Simulation summary

Compound, System, Theory, Remark, Result
"chlorinated α-Al2O3(0001), with 5.1 terminal Cl and 5.1 bridging OH per nm²", "surface O atom (bonded to 2 Al, and to Si of the adsorbate; 2.0 Å below the adsorbate-free surface's top heavy atom) beside the adsorbed product of the step O-H* + SiH(NMe2)3 → O-SiH(NMe2)2* + HNMe2, coverage 0.73 per nm²", r2SCAN ΔSCF on r2SCAN+rVV10 geometries, "its lab check passed, but had no case like this; the product may have lower forms", "EB(O 1s) (adsorbate-free surface E_vac = 0, calibrated to one experimental line) 539.19 eV; EB(O 1s) − EB(substrate O 1s) 1.07 eV; ΔBE_initial(O 1s) vs. substrate peak 1.32 eV; final-state term of ΔEB(O 1s) relative to the substrate peak -0.25 eV"
bare Mo(110) slab, "O atom (bonded to C and Hf, and to Mo of the surface; one of 3 alike) of intact adsorbed Hf(OiPr)4, coverage 0.65 per nm²", r2SCAN ΔSCF on r2SCAN+rVV10 geometries, "its lab check passed, but had no case like this", "O 1s binding energy (referenced to the Fermi level, calibrated to one measured line) 531.36 eV"
hydroxylated w-ZnO(0001) with a bridging OH coverage of 5.6 nm⁻², "surface O atom (bonded to Zn, and to Si of the adsorbate; accepting an H bond from O; 0.6 Å above the adsorbate-free surface's top heavy atom) beside reacted SiH3(NiPr2) (split into C6H16NSi (on O) and H (on Zn)), coverage 0.92 per nm²", HSE06 ΔSCF on r2SCAN+rVV10 geometries, "its lab check passed, but had no case like this; the slab has an unscreened polarization field; the slab's own field lowers the top's lines by roughly 0.2 eV against the substrate's; other products may be lower", "EB(O 1s) (adsorbate-free surface E_vac = 0, calibrated to one experimental line) 533.70 eV; EB(O 1s) − EB(substrate O 1s) 0.59 eV"
bare monoclinic ZrO2(-111), "surface O atom (bonded to 3 Zr, and to Hf of the adsorbate; 0.3 Å below the adsorbate-free surface's top heavy atom) beside intact adsorbed HfI4, coverage 0.75 per nm²", HSE06 ΔSCF on r2SCAN+rVV10 geometries, "its lab check passed, but had no case like this", "EB(O 1s) (adsorbate-free surface E_vac = 0, calibrated to one experimental line) 535.26 eV; EB(O 1s) − EB(substrate O 1s) 0.08 eV"
amorphous InGaZnO4 with 6.9 OH per nm², "surface O atom (bonded to H and In, and to Sn of the adsorbate; donating an H bond to O; 0.2 Å above the adsorbate-free surface's top heavy atom) beside the adsorbed product of the step O-Sn(OMe)3* + H2O → O-Sn(OH)(OMe)2* + MeOH (earlier: Sn(OMe)4 monomer binds at O-H and loses OMe as MeOH), coverage 0.86 per nm²", PBEsol ΔSCF on r2SCAN+rVV10 geometries, "its lab check passed, but had no case like this; one small patch, and a learned potential made the glass; the surface is metastable, as it has a lower form; the product may have lower forms", "EB(O 1s) (adsorbate-free surface E_vac = 0, calibrated to one experimental line) 536.06 eV; EB(O 1s) − EB(substrate O 1s) 1.42 eV"
α-cristobalite SiO2(101) with 4.9 single silanols per nm², "O atom (in H3O2Si; bonded to O and Si) of the adsorbed product of the step O-SiH3* + H2O2 → O-SiH2(OOH)* + H2 (earlier: SiH3(NiPr2) binds at O-H and loses NiPr2 as HNiPr2), coverage 0.61 per nm²", r2SCAN ΔSCF on r2SCAN+rVV10 geometries, "its lab check passed, but had no case like this; the product may have lower forms; less sure, as electrons probably drifted into a level that the hole pulls down", "EB(O 1s) (adsorbate-free surface E_vac = 0, calibrated to one experimental line) 539.15 eV; EB(O 1s) − EB(substrate O 1s) 1.18 eV; final-state term of ΔEB(O 1s) relative to the substrate peak 0.09 eV"
(1̄11)-oriented monoclinic HfO₂ after surface hydroxylation (2.3 × 10¹⁴ terminal and 2.3 × 10¹⁴ bridging OH groups/cm²), "surface O atom (bonded to 2 Hf, and to Ga of the adsorbate; 0.7 Å below the adsorbate-free surface's top heavy atom) beside the adsorbed product of the step O-H* + GaEt3 → O-GaEt2* + C2H6, coverage 0.76 per nm²", HSE06 ΔSCF on r2SCAN+rVV10 geometries, "its lab check passed, but had no case like this; the product may have lower forms", "EB(O 1s) (adsorbate-free surface E_vac = 0, calibrated to one experimental line) 534.99 eV; EB(O 1s) − EB(substrate O 1s) -0.20 eV"
bare Cu(111) slab, "O atom (bonded to C, and to 3 Cu of the surface) of intact adsorbed OCH3, coverage 1.14 per nm²", r2SCAN ΔSCF on r2SCAN+rVV10 geometries, -, "O 1s binding energy (referenced to the Fermi level, calibrated to one measured line) 530.91 eV"
bare β-Ga2O3(010), "surface O atom (bonded to 2 Ga, and to Ga of the adsorbate; 0.1 Å below the adsorbate-free surface's top heavy atom) beside reacted GaEt3 (split into C4H10Ga (on O) and C2H5 (on Ga)), coverage 0.73 per nm²", r2SCAN ΔSCF on r2SCAN+rVV10 geometries, "its lab check passed, but had no case like this; the surface is metastable, as it has a lower form; other products may be lower", "EB(O 1s) (adsorbate-free surface E_vac = 0, calibrated to one experimental line) 536.34 eV; EB(O 1s) − EB(substrate O 1s) 0.00 eV; ΔBE_initial(O 1s) vs. substrate peak 0.07 eV; final-state term of ΔEB(O 1s) relative to the substrate peak -0.07 eV"
"(OH + H)/Ge(100)-(2×1) (one pair per dimer, all OH on one side of the row)", "O atom (in HO4Ru; bonded to Ru, and to Ge of the surface) of reacted RuO4 (turned into HO4Ru (with H from the slab, on Ge)), coverage 0.78 per nm²", HSE06 ΔSCF on r2SCAN+rVV10 geometries, "its lab check passed, but had no case like this; other products may be lower", "EB(O 1s) (adsorbate-free surface E_vac = 0, calibrated to one experimental line) 534.48 eV"
(0001) face of beta-Si₃N₄ bearing 6.0 OH and 6.0 NH species per square nanometre, "surface O atom (bonded to Si, and to Zr of the adsorbate; accepting an H bond from N; level with the adsorbate-free surface's top heavy atom) beside intact adsorbed ZrCl4, coverage 0.67 per nm²", PBEsol ΔSCF on r2SCAN+rVV10 geometries, "its lab check passed, but had no case like this; the surface is metastable, as it has a lower form; a bond of the surface opens", "EB(O 1s) (adsorbate-free surface E_vac = 0, calibrated to one experimental line) 536.97 eV"
"(111) facet of In₂O₃ in the bixbyite structure, hydroxylated to 3.4 bridging OH per nm²", "surface O atom (bonded to 3 In, and to In of the adsorbate; 0.4 Å below the adsorbate-free surface's top heavy atom) beside the adsorbed product of the step O-InMe2* + H2O2 → O-InMe(OMe)* + H2O (earlier: InMe3 binds at O-H and loses Me as CH4), coverage 0.56 per nm²", HSE06 ΔSCF on r2SCAN+rVV10 geometries, "its lab check passed, but had no case like this; the product may have lower forms", "EB(O 1s) (adsorbate-free surface E_vac = 0, calibrated to one experimental line) 534.18 eV; EB(O 1s) − EB(substrate O 1s) 0.36 eV"
hydroxylated (001) face of anatase-phase TiO₂ bearing 4.7 terminal OH groups per square nanometer, "surface O atom (bonded to Ti, and to Ta of the adsorbate; accepting an H bond from O; 0.1 Å above the adsorbate-free surface's top heavy atom) beside the adsorbed product of the step O-H* + Ta(NMe2)5 → O-Ta(NMe2)4* + HNMe2, coverage 0.78 per nm²", HSE06 ΔSCF on r2SCAN+rVV10 geometries, "its lab check passed, but had no case like this; the real surface's full reconstruction is left out; the product may have lower forms", "EB(O 1s) (adsorbate-free surface E_vac = 0, calibrated to one experimental line) 535.50 eV; EB(O 1s) − EB(substrate O 1s) -0.25 eV"
hydroxylated (111)-oriented MgO slab with 13.1 bridged OH groups per nm², "O atom (in C5H5MgO3; bonded to C and O; one of 2 alike) of the adsorbed product of the step O-Mg(C5H5)* + O3 → O-Mg(C5H5O3)* (earlier: MgCp2 binds at O-H and loses Cp as CpH), coverage 1.09 per nm²", PBEsol ΔSCF on r2SCAN+rVV10 geometries, "its lab check passed, but had no case like this; the product may have lower forms; less sure, as electrons probably drifted into a level that the hole pulls down", "EB(O 1s) (adsorbate-free surface E_vac = 0, calibrated to one experimental line) 536.22 eV; EB(O 1s) − EB(substrate O 1s) 3.86 eV"
TiN(001)/m-ZrO₂(010)/TiN(001) (+5.5 O/nm²), O atom (bonded to 2 Zr at 1.99 to 2.18 Å and 1 La at 2.19 Å; bonded to the added La; 2.6 Å into the monoclinic ZrO2(010) from the electrode's outer plane) at La on Ti's site (0.6 Å outside the electrode's outer plane) in a stack, LAK ΔSCF on r2SCAN geometries, atoms' shifts narrowly missed their lab check; one small model of the interface; the oxide's binding energies are probably too high, "O 1s BE (vs. EF, calibrated to one measured line) 529.80 eV"
"hydroxylated hexagonal La2O3(0001), with 10.0 OH per nm²", "surface O atom (bonded to 3 La, and to Si of the adsorbate; 0.2 Å below the adsorbate-free surface's top heavy atom) beside the adsorbed product of the step O-H* + Si2Cl6 → O-Si(SiCl3)Cl2* + HCl (SiCl3 = trichlorosilyl), coverage 0.83 per nm²", HSE06 ΔSCF on r2SCAN+rVV10 geometries, "its lab check passed, but had no case like this; one of several forms of this termination; the surface is metastable, as it has a lower form; the product may have lower forms; a little less sure, as it converged slowly", "EB(O 1s) (adsorbate-free surface E_vac = 0, calibrated to one experimental line) 533.94 eV"
"Si(110), with one H on each top Si atom", "O atom (in HO4Ru; bonded to Ru, and to Si of the surface; O-Ru 2.05 Å, O-surface Si 1.61 Å; one of 2 alike) of reacted RuO4 (split into HO3Ru (with H from the slab, on Si) and O (on Si)), coverage 0.80 per nm²", PBEsol ΔSCF on r2SCAN+rVV10 geometries, "its lab check passed, but had no case like this; other products may be lower", "EB(O 1s) (adsorbate-free surface E_vac = 0, calibrated to one experimental line) 534.19 eV"
non-crystalline Ta₂O₅ carrying 4.7 OH per nm² of surface, "surface O atom (bonded to H and Ta, and to Al of the adsorbate; 1.0 Å below the adsorbate-free surface's top heavy atom) beside the adsorbed product of the step O-H* + AlMe2(OiPr) → O-AlMe(OiPr)* + CH4, coverage 0.79 per nm²", HSE06 ΔSCF on r2SCAN+rVV10 geometries, "its lab check passed, but had no case like this; one small patch, and a learned potential made the glass; the surface is metastable, as it has a lower form; the product may have lower forms", "EB(O 1s) (adsorbate-free surface E_vac = 0, calibrated to one experimental line) 537.00 eV; EB(O 1s) − EB(substrate O 1s) 1.68 eV"
sandwich of m-phase HfO₂(010) between molybdenum (110) slabs (oxygen content raised by 5.6 atoms per nm²), O atom (bonded to 3 Hf at 2.04 to 2.13 Å; 2.6 Å from the defect's centre; 3.8 Å into the monoclinic HfO2(010) from the electrode's outer plane) at interstitial H (1.6 Å into the monoclinic HfO2(010) from the electrode's outer plane) in a stack, r2SCAN ΔSCF, atoms' shifts narrowly missed their lab check; one small model of the interface; the oxide's binding energies are probably too high, "O 1s BE (vs. EF, calibrated to one measured line) 530.65 eV"
amorphous Al2O3 between Mo(110) electrodes with 6.2 more O per nm², O atom (bonded to 4 Al at 1.84 to 2.08 Å; 2.5 Å from the defect's centre; 4.4 Å into the amorphous Al2O3 from the electrode's outer plane) at an O vacancy (3.7 Å into the amorphous Al2O3 from the electrode's outer plane) in a stack, r2SCAN ΔSCF, "atoms' shifts narrowly missed their lab check; one small model of the interface; the stack has a lower, rebuilt form; the oxide's binding energies are probably too high", "O 1s BE (vs. EF, calibrated to one measured line) 533.18 eV"
bare In₀.₅Ga₀.₅As(110) surface, "O atom (bonded to Ru, and to As and In of the surface) of intact adsorbed RuO4, coverage 0.69 per nm²", PBEsol ΔSCF on r2SCAN+rVV10 geometries, "its lab check passed, but had no case like this; the alloy is an ordered stand-in; a bond of the surface opens; less sure, as electrons probably drifted into a level that the hole pulls down", "EB(O 1s) (adsorbate-free surface E_vac = 0, calibrated to one experimental line) 536.03 eV"
metal–insulator–metal stack of o-Hf₀.₅Zr₀.₅O₂ with W(001) as both electrodes, "O atom (bonded to 1 Hf at 2.06 Å, 2 Zr at 2.20 to 2.21 Å and 1 La at 2.59 Å; bonded to the added La; 3.7 Å into the orthorhombic Hf0.5Zr0.5O2 from the electrode's outer plane that the polarization points towards) at La on Hf's site (2.4 Å into the orthorhombic Hf0.5Zr0.5O2 from the electrode's outer plane that the polarization points towards) in a stack", LAK ΔSCF on r2SCAN geometries, atoms' shifts narrowly missed their lab check; one small model of the interface; the oxide's binding energies are probably too high, "O 1s BE (vs. EF, calibrated to one measured line) 530.93 eV"
"hydroxylated rutile SnO2(110), with 4.7 terminal OH and 4.7 bridging OH per nm²", "O atom (in C2H3O2; bonded to C, and to Sn of the surface) of the adsorbed product of the step OH* + AcOH → OAc* + H2O, coverage 0.78 per nm²", HSE06 ΔSCF on r2SCAN+rVV10 geometries, "its lab check passed, but had no case like this; the product may have lower forms", "EB(O 1s) (adsorbate-free surface E_vac = 0, calibrated to one experimental line) 537.17 eV; EB(O 1s) − EB(substrate O 1s) 1.14 eV"
"(100)-oriented Si₀.₅Ge₀.₅ with a bare surface (tilted dimers, p(2×2) superstructure)", "O atom (bonded to C, and to Si of the surface) of intact adsorbed acetylacetone (enol), coverage 0.82 per nm²", HSE06 ΔSCF on r2SCAN+rVV10 geometries, one random arrangement of the alloy, "EB(O 1s) (adsorbate-free surface E_vac = 0, calibrated to one experimental line) 536.72 eV"
monoclinic HfO2(010) between TiN(001) electrodes with 7.5 more O per nm², added O atom (bonded to 4 Ti at 1.98 to 2.27 Å; 0.3 Å into the electrode from the electrode's outer plane) at interstitial O (0.3 Å into the electrode from the electrode's outer plane) in a stack, LAK ΔSCF on r2SCAN geometries, atoms' shifts narrowly missed their lab check; one small model of the interface; includes a wider rearrangement of the stack; atoms move off their sites, "O 1s BE (vs. EF, calibrated to one measured line) 530.38 eV"
AlN(101̄0) with one OH adsorbed at each top-layer Al site and one H at each top-layer N site, "surface O atom (bonded to H and Al, and to Ga of the adsorbate; donating an H bond to O; level with the adsorbate-free surface's top heavy atom) beside intact adsorbed GaMe3, coverage 1.08 per nm²", HSE06 ΔSCF on r2SCAN+rVV10 geometries, "its lab check passed, but had no case like this; the surface is metastable, as it has a lower form", "EB(O 1s) (adsorbate-free surface E_vac = 0, calibrated to one experimental line) 536.53 eV"
"TiN(111), with a full layer of O in the places of the next N, and H on one O in three", "surface O atom (bonded to 3 Ti; level with the adsorbate-free surface's top heavy atom) beside intact adsorbed TaCl5, coverage 1.08 per nm²", PBEsol ΔSCF on r2SCAN+rVV10 geometries, "its lab check passed, but had no case like this; an idealized termination; a bond of the surface opens", "O 1s binding energy (referenced to the Fermi level, calibrated to one measured line) 530.60 eV"
"a-Si₂N₂O with 1.7 NH₂/nm², 3.4 OH/nm² and 3.4 NH/nm²", "surface O atom (bonded to H and Si, and to Hf of the adsorbate; donating an H bond to O; 1.1 Å below the adsorbate-free surface's top heavy atom) beside intact adsorbed Hf(NMe2)4, coverage 0.85 per nm²", PBEsol ΔSCF on r2SCAN+rVV10 geometries, "its lab check passed, but had no case like this; one small patch, and a learned potential made the glass; the surface is metastable, as it has a lower form", "EB(O 1s) (adsorbate-free surface E_vac = 0, calibrated to one experimental line) 537.09 eV; EB(O 1s) − EB(substrate O 1s) 0.74 eV"